ωB97M-V//ωB97X-D3(BJ) predicts that gaseous ZnCl2(SMe2) (name: dichloro(dimethyl sulfide)zinc) has a proportion of Zn 4s character in the extra electron's orbital in the optimised anion structure of 54 %, a proportion of Cl 3p character in the extra electron's orbital in the optimised anion structure of 17 %, a proportion of S 3p character in the extra electron's orbital in the optimised anion structure of 4 %, a share of the attached electron's orbital in the relaxed anion not accounted for by the isolated atoms' occupied shells of 20 % and a r_rms of the extra electron's orbital in the relaxed anion of 2.2 angstrom.

ωB97M-V//ωB97X-D3(BJ) predicts that gaseous Zn(OEt) (name: ethoxozinc) has a proportion of Zn 4s character in the extra electron's orbital in the optimised anion structure of 65 %, a proportion of O 2p character in the extra electron's orbital in the optimised anion structure of 20 %, a share of the attached electron's orbital in the relaxed anion not accounted for by the isolated atoms' occupied shells of 9 % and a r_rms of the extra electron's orbital in the relaxed anion of 2.1 angstrom.

ωB97M-V//ωB97X-D3(BJ) gives gaseous Zn(NHtBu)2 (name: bis(tert-butylamido)zinc) (remark: the ion is at best metastable) a proportion of Zn 4s character in the extra electron's orbital in the optimised anion structure of 43 %, a proportion of N 2p character in the extra electron's orbital in the optimised anion structure of 14 %, a proportion of N 2s character in the extra electron's orbital in the optimised anion structure of 5 %, a share of the attached electron's orbital in the relaxed anion not accounted for by the isolated atoms' occupied shells of 32 % and a r_rms of the extra electron's orbital in the relaxed anion of 2.4 angstrom.

ωB97M-V//ωB97X-D3(BJ) gives gaseous Zn(iPr) (name: isopropylzinc) a proportion of Zn 4s character in the extra electron's orbital in the optimised anion structure of 41 %, a proportion of C 2p character in the extra electron's orbital in the optimised anion structure of 29 %, a proportion of C 2s character in the extra electron's orbital in the optimised anion structure of 6 %, a proportion of H 1s character in the extra electron's orbital in the optimised anion structure of 4 %, a share of the attached electron's orbital in the relaxed anion not accounted for by the isolated atoms' occupied shells of 18 % and a r_rms of the extra electron's orbital in the relaxed anion of 2.5 angstrom.

ωB97M-V//ωB97X-D3(BJ) predicts that gaseous Zn(CH2tBu)Cl (name: chloro(neopentyl)zinc) has a proportion of Zn 4s character in the extra electron's orbital in the optimised anion structure of 45 %, a proportion of C 2p character in the extra electron's orbital in the optimised anion structure of 14 %, a proportion of Cl 3p character in the extra electron's orbital in the optimised anion structure of 6 %, a proportion of C 2s character in the extra electron's orbital in the optimised anion structure of 6 %, a share of the attached electron's orbital in the relaxed anion not accounted for by the isolated atoms' occupied shells of 28 % and a r_rms of the extra electron's orbital in the relaxed anion of 2.3 angstrom.

ωB97M-V//ωB97X-D3(BJ) gives gaseous Zn(NHtBu) (name: (tert-butylamido)zinc) a proportion of Zn 4s character in the extra electron's orbital in the optimised anion structure of 68 %, a proportion of N 2p character in the extra electron's orbital in the optimised anion structure of 12 %, a proportion of N 2s character in the extra electron's orbital in the optimised anion structure of 6 %, a share of the attached electron's orbital in the relaxed anion not accounted for by the isolated atoms' occupied shells of 12 % and a r_rms of the extra electron's orbital in the relaxed anion of 2.1 angstrom.

ωB97M-V//ωB97X-D3(BJ) predicts that gaseous Zn(NEt2) (name: (diethylamido)zinc) has a proportion of Zn 4s character in the extra electron's orbital in the optimised anion structure of 66 %, a proportion of N 2p character in the extra electron's orbital in the optimised anion structure of 13 %, a proportion of N 2s character in the extra electron's orbital in the optimised anion structure of 6 %, a share of the attached electron's orbital in the relaxed anion not accounted for by the isolated atoms' occupied shells of 11 % and a r_rms of the extra electron's orbital in the relaxed anion of 2.1 angstrom.

ωB97M-V//ωB97X-D3(BJ) predicts that gaseous ZnH(NH2) (name: amidohydridozinc) (remark: more diffuse functions might bind the anion more; the ion is at best metastable) has a proportion of Zn 4s character in the extra electron's orbital in the optimised anion structure of 30 %, a proportion of H 1s character in the extra electron's orbital in the optimised anion structure of 14 %, a share of the attached electron's orbital in the relaxed anion not accounted for by the isolated atoms' occupied shells of 49 % and a r_rms of the extra electron's orbital in the relaxed anion of 2.7 angstrom.

ωB97M-V//ωB97X-D3(BJ) predicts that gaseous Zn(OH)(iPr-amd) (name: (N,N'-diisopropylacetamidinato)(hydroxo)zinc) (remark: the ion is at best metastable) has a proportion of Zn 4s character in the extra electron's orbital in the optimised anion structure of 49 %, a proportion of O 2p character in the extra electron's orbital in the optimised anion structure of 7 %, a proportion of N 2p character in the extra electron's orbital in the optimised anion structure of 7 %, a share of the attached electron's orbital in the relaxed anion not accounted for by the isolated atoms' occupied shells of 31 % and a r_rms of the extra electron's orbital in the relaxed anion of 2.3 angstrom.

ωB97M-V//ωB97X-D3(BJ) gives gaseous Zn(NEt2)2 (name: bis(diethylamido)zinc) (remark: the ion is at best metastable) a proportion of Zn 4s character in the extra electron's orbital in the optimised anion structure of 44 %, a proportion of N 2p character in the extra electron's orbital in the optimised anion structure of 17 %, a proportion of N 2s character in the extra electron's orbital in the optimised anion structure of 4 %, a proportion of H 1s character in the extra electron's orbital in the optimised anion structure of 4 %, a share of the attached electron's orbital in the relaxed anion not accounted for by the isolated atoms' occupied shells of 27 % and a r_rms of the extra electron's orbital in the relaxed anion of 2.3 angstrom.

ωB97M-V//ωB97X-D3(BJ) gives gaseous ZnFBr (name: bromofluorozinc) a proportion of Zn 4s character in the extra electron's orbital in the optimised anion structure of 57 %, a proportion of Br 4p character in the extra electron's orbital in the optimised anion structure of 15 %, a proportion of F 2p character in the extra electron's orbital in the optimised anion structure of 6 %, a share of the attached electron's orbital in the relaxed anion not accounted for by the isolated atoms' occupied shells of 18 % and a r_rms of the extra electron's orbital in the relaxed anion of 2.1 angstrom.